First-principles data

[r2SCAN+U] Bi₂NiTeO₈ in Cmmm, #65: elastic stiffness constant C44 = 30.7 GPa, elastic stiffness constant C55 = 87.3 GPa, elastic stiffness constant C66 = 30.5 GPa
[DFT-r2SCAN] Ho₅Ru₁₉P₁₂ in P6̄2m, #189: average Bader charge of Ho = 1.69 e, average Bader charge of Ru = -0.18 e, average Bader charge of P = -0.41 e
[DFT-HSE06] quadruple perovskite DyCu3Fe4O12 in Im-3 (remark: 4f moments left out): magnitude of the largest Fe magnetic moment within atomic spheres = 3.97 μB
[DFT-r2SCAN] Hf₆Al₆N in Fd3̄m, #227 (remark: metallic, and in good metals electrons carry most of the heat): ratio of bulk modulus to shear modulus = 1.42, longitudinal speed of sound = 5.34 km s⁻¹, transverse wave speed cT = 3.22 km s⁻¹, mean acoustic wave velocity = 3.56 km s⁻¹, ΘD = 411 K, amorphous limit of the lattice thermal conductivity = 0.99 W/m-K
[r2SCAN+U] K2LaPuO6 in Fm-3m: shortest Pu–O distance = 2.00 Å, shortest La–O distance = 2.37 Å, shortest K–O distance = 3.10 Å
[r2SCAN+U shifted to the HSE06 gap] YMnW₂O₈ in P1, #1: theoretical excess of the optical onset over the energy gap = 0.06 eV, photon energy hν at the 10 per micron onset of direct absorption = 3.56 eV, α at 589 nm (direct transitions only) = 2.2 per μm, maximum theoretical PV efficiency for a 0.5-micrometer-thick absorber (direct absorption only) = 21.6 %
[DFT-r2SCAN] MgPd₆In₈ in R3̄, #148: formation energy from the elements = -0.59 eV per atom
[r2SCAN+rVV10] Rb₃ClF₂ in Immm, #71: EFG Vzz (Cl) = 1.05 ×10²¹ V/m², Cl-site field-gradient asymmetry parameter = 0.02, abs(CQ) for Cl = 2.07 MHz, highest nuclear quadrupole resonance frequency of chlorine = 1.03 MHz, EFG Vzz (F) = 0.43 ×10²¹ V/m², F-site field-gradient asymmetry parameter = 0.70
[DFT-HSE06] FrAuPo in Pmma, #51: theoretical band-gap energy = 1.55 eV
[r2SCAN+rVV10] KAg3Br6 in Cmmm: real permittivity ε′ at 633 nm = 1.1, ε″(633 nm) = 2.3
[r2SCAN+rVV10] CsCuCl₂ in R3̄m, #166: average volume of cesium atoms by Bader partitioning = 39.0 Å3, average volume of copper atoms by Bader partitioning = 24.5 Å3, average volume of chlorine atoms by Bader partitioning = 36.1 Å3
[r2SCAN+rVV10] AgBi₃ in Imm2, #44: DOS(EF) (with SOC) = 0.52 per eV per atom